DFT results

HISS run on diamond cubic Si, Si self-interstitial complexed with a substitutional Bi dopant, net spin 0 μB at charge +1 and 1 μB at charge 0, in a metastable form at charge +1 (remark: it has rearranged away from the named sites; such values missed their lab check) finished: vertical emission energy if radiative (electron capture at charge +1) = 0.93 eV, vertical photoionization energy (electron release from charge 0) = 1.01 eV, vertical emission energy if radiative (hole capture at charge 0) = 0.41 eV, vertical photoionization energy (hole release from charge +1) = 0.49 eV
HSE06 ΔSCF on r2SCAN+rVV10 geometries run on bare anatase TiO2(101), C atom (bonded to 2 H, C and Al; one of 2 alike) of intact adsorbed AlEt3, coverage 0.86 per nm² (remark: its lab check passed, but had no case like this; at best metastable, as a reacted form is lower) finished: core-level C 1s binding energy (from the vacuum level of the adsorbate-free surface, calibrated to one measured line) = 288.17 eV